Simulation summary

According to B1WC, a neutral Pb-on-Co antisite in PbCo2F6 (P-31m) (27-atom cell) has a total magnetization of the cell of 15 μB and a maximum site-projected spin moment of 2.730 μB.